Calculated properties

Within ωB97X-D3(BJ), the product complex of the gas-phase protolysis Hf(N(CH3)2)4 + HCl → Hf(N(CH3)2)3Cl + HN(CH3)2 (singlet) is found to have a r(Hf–N) of the scissile bond of 2.50 Å, a MBO(Hf–N) for the bond broken during the reaction of 0.29, a r(H–Cl) of the scissile bond of 3.01 Å, a MBO(H–Cl) for the bond broken during the reaction of 0.00, a Hf–Cl distance (bond formed in the reaction) of 2.44 Å and a Mayer bond order of the new Hf–Cl bond made by the reaction of 0.94.